DFT results

Within RPBE, a C dangling bond (backed by three Si, a C adatom over a second-layer C) near the interface of nitrided SiO2 on the polar faces of 4H-SiC (0.5 Å into the amorphous SiO2 from interface 1, the Si face, (0001), of 4H-SiC against nitrided SiO2, total charge 0, reaction: C• + H2 → C-H + H) (remark: one path at one site in one model; the same calculation in HSE06 missed its lab check) is found to have an initial-state energy relative to the isolated neutral dangling bond and gas-phase H₂ of 0.16 eV, a relative energy of the transition state (zero: separated neutral dangling bond and H₂ gas molecule) of 0.51 eV, a final-state energy relative to the isolated neutral dangling bond and gas-phase H₂ of 0.25 eV and a ΔE of reaction, isolated reactants to isolated products of 0.13 eV.
Within LC-ωPBE, an N dangling bond bonded to three Ga, close to the interface of Si₃N₄ on polar Al₀.₂₅Ga₀.₇₅N faces (0.9 Å into the Al0.25Ga0.75N from interface 2, the N face, (000-1), of Al0.25Ga0.75N against Si3N4, total charge 0, reaction: N• + H2 → N-H + H) (remark: one path at one site in one model; the released atom ends up bonded, not free; the start is hardly a minimum; not checked against measurements) is found to have an initial-state energy relative to the isolated neutral dangling bond and gas-phase H₂ of 0.77 eV.